At the B2GP-PLYP-D3(BJ)//ωB97X-D3(BJ) level, the unimolecular gas-phase decomposition of LaCl3(OH2) to LaCl3 + H2O (remark: not checked against measurements) shows a bond dissociation energy at 0 K of 1.04 eV.
According to HSE06-D3(BJ)//r²SCAN+rVV10, the etch step (*Si)SiCl3 + Cl2(g) → *SiCl + SiCl4(g) (Cl2 breaking the last Si-Si back bond; once the site has reacted with 2 Cl2) on Si(100)-(2×1):Cl with one Cl on each dimer atom (1.18 nm² slab cell) (remark: not checked against measurements; includes the strain of a crowded layer) has a reaction energy (from the separated reactants to the separated products) of -4.21 eV.
At the RPBE//rev-vdW-DF2 level, splitting of Ti(NH2)(HI)I3* into Ti(NH2)I3* + HI* on the mixed nitrogen/titanium-terminated TiN(100) surface (remark: a pose with a barely broken bond is lower; the path may rise further; only an estimate, as no saddle converged; the top lies below the separated reactants or products) shows an activation barrier from the adsorbed reactant of -0.01 eV.
At the PBEsol level, the band of the symmetric Hf-Cl stretch of Cl bonded to Hf (one mode per cell) at the reacting site after the step Si-H* + HfCl4 → Si-HfCl3* + HCl on H-saturated Si0.5Ge0.5(100)-(2×1) with one H per dimerized surface atom (1.2 nm² per periodic cell) (remark: not checked against measurements; one random arrangement of the alloy; the product may have lower forms; rough, from few k-points) shows an infrared intensity (per cell, summed over both in-plane directions) of 1.4 km/mol.
According to r²SCAN+rVV10, a free-standing (-101) film of 4 cation layers cut from monoclinic (P21/c) HfO2 (bare) (remark: not checked against measurements; the film left that phase as it relaxed, and what it became depends on the search) has a spacing between cation layers 1 and 2 (counted from the surface, mean of both faces) of 1.777 Å and a spacing between cation layers 2 and 3 (counted from the surface, mean of both faces) of 1.647 Å.
At the HSE06-D3(BJ)//r²SCAN+rVV10 level, the reaction [C2H5O]* + MoF6 → F* + [C2H5O]MoF5 at a full inhibitor layer of ethanol (bound by EtOH + OH* → C2H5O* + H2O; 5.4 per nm²) on amorphous Al2O3 surface bearing 7.2 OH groups per nm² (in-plane cell area 1.11 nm²) (remark: not checked against measurements; one patch of a glass that a learned potential made; the slab has a lower form) shows a reaction energy (from the separated reactants to the adsorbed products) of -1.62 eV and a reaction energy (from the separated reactants to the separated products) of -0.84 eV.
At the LAK with a full core hole on r²SCAN geometries level, an O atom (neighbours Ga at 1.91 Å (which has 4 O), Zn at 1.98 Å (4 O), Zn at 2.06 Å (4 O), In at 2.27 Å (5 O); 2.33 Å from the defect) at an O vacancy (charge +2; the missing O was bonded to 1 Ga and 2 Zn; nearest metals Zn at 2.2 Å, Ga at 2.3 Å, Zn at 2.5 Å, Zn at 3.1 Å and Ga at 3.7 Å) in InGaZnO4 in a low-density amorphous state at 5.53 g/cm³ (spectrum broadened by 1 eV, photon energies calibrated using the experimental ZnO peak) (remark: not checked against measurements; a learned potential made the glass) shows a peak cross-section of the O K-edge absorption (1st of 2 peaks) of 1.40 Mb and a peak cross-section of the O K-edge absorption (2nd of 2 peaks) of 0.35 Mb.
According to r2SCAN, the H_i–V_O pair in bixbyite In2O3 (overall spin moment 1 μB when the defect charge is +2, 0 μB when it is +1, metastable arrangement when it is +2) (remark: one charge is never the lowest (negative U); the pair isn't bound at some charges; one vibration describes it poorly; such values missed their lab check) has an effective phonon energy (charge +2, along the +2/+1 configuration coordinate) of 78 meV and an effective phonon energy (charge +1, along the +2/+1 configuration coordinate) of 49 meV.
At the ωB97M-V/SMD//B3LYP-D4 level, rupture of the silicon–oxygen bond of the low-k organosilicate model compound Si(CH3)(OH)2-OSiH3 by the F⁻ anion in an aqueous medium (3 additional explicit water molecules, 1 M etchant, associative mechanism) (remark: this method missed its lab check; the change with temperature is unreliable) shows a Gibbs energy barrier at 80 °C (largest rise from the reactants or any minimum reached first) of 75.9 kJ/mol and a log10 of the Eyring rate per bond in s⁻¹ (80 °C, 1 mol/L of etchant) of 1.6.
According to RPBE, Cu (fcc) sigma-3 (112)[1-10] symmetric tilt grain boundary containing F (one impurity atom per 0.63 nm²) (remark: only its sign in r2SCAN was checked against measurements) has a Rice-Wang change in the work of separation per solute atom (negative if embrittling) (solute left where the cleavage finds it) of -1.60 eV.
According to PBEsol on r²SCAN+rVV10 geometries, a N vacancy at the 180° domain wall on (11-20) in wurtzite AlN (armchair inversion domain wall, charge state q = +3, areal defect density 1/(107 Å²), flat-wall motion) (remark: not checked against measurements; uncorrected for its images' field, which can attract the wall) has a barrier for the wall to step through the defect (easier direction) of 1.474 eV, a barrier for the wall to step through the defect (harder direction) of 1.474 eV, a highest overall climb for the wall to pass the defect (easier direction) of 2.242 eV and a highest overall climb for the wall to pass the defect (harder direction) of 2.487 eV.
At the r2SCAN level, W at a Σ = 19 (116)[1-10] symmetric tilt GB in body-centred cubic Mo (solute swapped for a Mo atom 3.3 Å from the plane of the boundary, one per 0.61 nm² of boundary area) (remark: this method missed its lab check) shows a segregation energy from a substitutional site in bulk Mo (negative if bound) of 0.02 eV.
According to r²SCAN with HSE06 band edges, the point defect W_i in bixbyite Dy2O3 (μ_i = μ_i(pure element) for every species) (remark: a lower state may be missing; an unsure finite-size correction; the guest's 4f shell is frozen; not checked against measurements) has a formation energy with Fermi level in mid gap of 4.16 eV and a most stable charge with Fermi level in mid gap of 3 e.
According to ωB97M-V without VV10//ωB97X-D3(BJ), gaseous SiHI (name: iodosilylene) (remark: not checked against measurements) has a mean static electronic polarizability of 10.2 Å³.
According to rev-vdW-DF2, the reaction Ru(PhEt)* → Ru* + PhEt* on Ru(0001) (PhEt: ethylbenzene) (remark: DFT didn't follow the whole path) has a Ru-C distance in the transition state (breaking bond) of 2.61 Å, a magnitude of the transition state's imaginary frequency (rigid slab) of 57 cm-1, a net Bader charge on the adsorbate in the transition state of -0.47 e and a zero-point correction to the forward barrier of -0.08 eV.
According to HISS, an O vacancy in amorphous In-Ga oxide (In:Ga = 2:1) (mean over sites) (remark: a learned potential made the glass; not checked against measurements; leaves out sites that trap nothing, so probably too deep for the whole film; some of its traps are shallow in r2SCAN, and may ionise in a larger cell) has a transition level below conduction band (+2/0) of -0.17 eV, a transition level below conduction band (+2/0, after any downhill hop at each charge) of -0.32 eV and a transition level below conduction band (+2/0, with both charges kept at one site) of 0.04 eV.
According to rev-vdW-DF2, *AlCl4 → *AlCl3 + *Cl on theta-CuAl2(001) (Al-terminated) (remark: this method puts whole depositions too far uphill) has a reaction energy (each species adsorbed separately) of -0.04 eV.
According to ωB97X-D3(BJ), gaseous MoOCl(NH2)⁺ (doublet, cation of: amidochlorooxomolybdenum) has a Mo-O distance of 1.624 Å, a Mo-Cl distance of 2.190 Å, a Mo-N distance of 1.868 Å, a Cl-Mo-N angle of 121 degrees, a Cl-Mo-O angle of 118 degrees and a N-Mo-O angle of 111 degrees.
According to B2GP-PLYP-D3(BJ)//ωB97X-D3(BJ), the gas-phase dissociative electron attachment e⁻ + Nb(SH) → Nb + SH⁻ (remark: not checked against measurements) has a thermochemical threshold energy at 0 K of 1.46 eV.
According to LDA on r²SCAN+rVV10 geometries, an unsupported (-111) nanosheet comprising 6 cationic layers of m-Hf0.5Zr0.5O2 (P21/c) (Hf and Zr in alternate planes, bare, doped with 1 Si for Hf per 44 Å² cell, dopants in the middle layers) (remark: not checked against measurements) has a solution energy (taking up α-cristobalite and giving off monoclinic HfO2) of 1.948 eV per Si and a magnitude of the change on doping in the vacuum-level step of 0.39 eV.
At the PBEsol on rescaled r²SCAN geometries level, cleavage along the (100) plane of RuSi (Pm-3m) (stepped cleavage surface, 4.12 Å × 4.12 Å surface cell) (remark: not checked against measurements; may be of another magnetic state) shows a relaxed work of separation (both faces together, for the lowest structure found in r2SCAN) of 4.38 J/m².
According to PBE0-D3(BJ)//ωB97X-D3(BJ), the gas-phase dissociation Nb(O)Me → NbMe + O (remark: not checked against measurements) has a bond dissociation energy at 0 K of 7.35 eV.
At the PBEsol on rescaled r²SCAN geometries level, an unsupported Ø 1.24 nm nanowire with [110] axial orientation, made of Ir (Fm-3m) (temperature 300 K, axial current flow, 23 atoms in the 1D unit cell) (remark: not checked against measurements; functionals differ widely on its moments; its moments gain little, and may vanish with more k-points) shows a ballistic conductance of 27.5 G₀, a ballistic conductance per cross-sectional area of 1.78 ×10¹⁵ S/m², a ratio to the bulk's ballistic conductance per area of 0.873 and a ratio to the bulk's conductivity (at the same constant relaxation time) of 0.528.
At the ωB97M-V//ωB97X-D3(BJ) level, the gas-phase dissociation BH2(OiPr)⁺ → BH2⁺ + OiPr (remark: not checked against measurements) shows a dissociation energy at 0 K of 4.29 eV.